First-principles data

LAK on r2SCAN geometries run on amorphous In-Ga-Zn oxide (In:Ga:Zn = 1:4:1), O atom (bonded to 1 In, 2 Ga and 1 Zn; 2.83 Å from the defect) at an O vacancy (charge +2; the missing O was bonded to 2 Ga and 1 Zn; nearest metals Ga at 2.1 Å, Ga at 2.4 Å, Ga at 2.8 Å, Ga at 3.0 Å and Zn at 3.2 Å) (remark: such values missed their lab check; a learned potential made the glass) finished: NQCC C_Q for ¹⁷O = -2.60 MHz